DFT results

- wurtzite GaN, vacancy–Fe complex (V_N–Fe_Ga), charge +3, spin 5/2, about C3v symmetry, nucleus: N with 1 Fe at 1.90 Å and 3 Ga at 1.94 to 2.00 Å, 1.9 Å from the atom with the most spin, mean of 3 alike: r2SCAN on HSE06 geometries (remark: in a test radical the isotropic part was over 25% off the all-electron value) isotropic part of the nitrogen-14 hyperfine tensor 5.09 MHz, nitrogen-14 anisotropic hyperfine parameter (A∥ − a)/2 0.72 MHz
- beta-Si3N4, Sb dopant on a N site (Sb_N), charge +1, spin 1/2, on the N site with 3 Si at a mean 1.74 Å, about Cs symmetry, nucleus: N with 3 Si at 1.68 to 1.73 Å, 3.57 Å from the atom with the most spin: HSE06 (remark: this charge is never the stable one) isotropic part of the nitrogen-14 hyperfine tensor 8.65 MHz, nitrogen-14 anisotropic hyperfine parameter (A∥ − a)/2 1.04 MHz, CQ(¹⁴N) -2.11 MHz, ηQ 0.25, spin density integrated over the atom's Voronoi cell 0.026 electrons, spin-up minus spin-down s occupation in the atom's PAW sphere 0.003 electrons
- w-AlN, H–vacancy complex (H_i–V_N), charge +1, spin 1/2, about C1 symmetry, nucleus: N with 4 Al at 1.86 to 1.89 Å, 1.86 Å from the atom with the most spin, mean of 2 alike: r2SCAN on HSE06 geometries (remark: this charge is never the stable one; in a test radical the isotropic part was over 25% off the all-electron value) isotropic part of the nitrogen-14 hyperfine tensor 18.6 MHz, nitrogen-14 anisotropic hyperfine parameter (A∥ − a)/2 2.43 MHz
- Si2N2O [Cmc21], Cu on Si's site, charge +1, spin 2, about C1 symmetry, nucleus: N with 2 Si at 1.74 to 1.75 Å and 1 Cu at 1.88 Å, 1.88 Å from the atom with the most spin: PBEsol on HSE06 geometries isotropic part of the nitrogen-14 hyperfine tensor 8.61 MHz, nitrogen-14 anisotropic hyperfine parameter (A∥ − a)/2 4.08 MHz, CQ(¹⁴N) 1.59 MHz, spin density integrated over the atom's Voronoi cell 0.550 electrons